Crystal	Case	Method	Zero-point correction to the co-adsorption energy of both molecules before reaction [eV]	Reaction zero-point energy change ΔZPE (infinitely separated reactants to infinitely separated products) [eV]
low-cristobalite SiO$_{2}$(101) carrying 4.9 single (Q³) SiOH groups per 100 Å²	reaction O-H* + SiMe3(NHSiMe3) + MeNH2 → O-SiMe3* + SiMe3(NH2) + MeNH2 (first ligand exchange), 1.63 nm² cell	r²SCAN+rVV10	0.03	0.01